Calculated properties

According to PBEsol on rescaled r2SCAN geometries, I trapped at a vacancy in Mo (space group Im-3m) (remark: not checked against measurements; the small cell strains the interstitial, raising its energy) has a log10 of the vacancy-to-host-atom ratio at which half of the iodine is trapped at 100 °C of -141.4, a log10 of the vacancy-to-host-atom ratio at which half of the iodine is trapped at 400 °C of -78.1 and a log10 of the vacancy-to-host-atom ratio at which half of the iodine is trapped at 800 °C of -48.8.

According to r2SCAN meta-GGA, I trapped at a vacancy in Al (space group Fm-3m) (remark: not checked against measurements; the small cell strains the interstitial, raising its energy) has a log10 of the vacancy-to-host-atom ratio at which half of the iodine is trapped at 100 °C of -53.7, a log10 of the vacancy-to-host-atom ratio at which half of the iodine is trapped at 400 °C of -29.3 and a log10 of the vacancy-to-host-atom ratio at which half of the iodine is trapped at 800 °C of -17.9.